Simulation summary

With r²SCAN, we obtain for La6MgY5 (Immm) a Drude plasma energy ħΩ_p of 2.58 eV, a vF,rms of 2.93 ×10⁵ m/s, a bulk resistivity × electron mean free path of 23.1 ×10⁻¹⁶ Ω m², a plasma frequency along the direction where it is lowest of 2.16 eV, a maximum plasma frequency of 3.21 eV and a ρλ along the most favorable axis of 15.4 ×10⁻¹⁶ Ω m².
With r2SCAN+rVV10, we obtain for C10H18FNO3 (P2_1) an average Bader charge of C of 0.43 e, an average Bader charge of H of 0.07 e, an average Bader charge of O of -1.21 e, an average Bader charge of N of -1.27 e and an average Bader charge of F of -0.68 e.
Calculations on the 151Eu nuclear gamma resonance (NGR) spectrum of Dy2EuS4 (Pnma) with r²SCAN yield a Eu isomer shift relative to EuF3 of -12.6 mm/s, a Eu quadrupole coupling constant of -2.67 mm/s, a principal EFG component Vzz at the Eu site of -2.12 ×10²¹ V/m² and an asymmetry parameter of the electric field gradient at Eu of 0.40.
With r²SCAN, we obtain for Nb2PtZn (Pmmm) a ρλ along the worst axis of 13.1 ×10⁻¹⁶ Ω m².